DFT results

r2SCAN meta-GGA predicts that Al segregated at the Σ3 (111)[1-10] symmetric tilt grain boundary in fcc Rh (preferred segregation site, areal solute density 1/0.75 nm⁻²) has a minimum Al-Rh distance from the solute of 2.67 Å, an atoms-in-molecules (AIM) charge of the Al solute atom of 2.13 e and a Voronoi cell volume of the Al solute of 13.5 Å^3.
r2SCAN meta-GGA predicts that Al at the coincidence interface of Rh(111) with Al-terminated α-Al2O3(0001) (most favorable segregation site, 1 solute per 0.75 nm², supercell with 3:1 surface cells, rotation angle 30°, in-plane strains in Al<sub>2</sub>O<sub>3</sub> of -2.2% and -2.2%) (remark: an idealized interface, with no sites tried inside the Al2O3; the host has moments that may be an artifact) has a minimum Al-Rh distance from the solute of 2.62 Å and a Voronoi cell volume of the Al solute of 13.3 Å^3.